We ran PBE on Ti4Cu5Ni (P4/mmm) (on the lattice of Ti4Co5Ni) (remark: doubtful) and found that its density of states within about 0.2 eV of the Fermi energy is 0.895 states/eV per atom and its maximum local spin moment is 0.533 μ_B.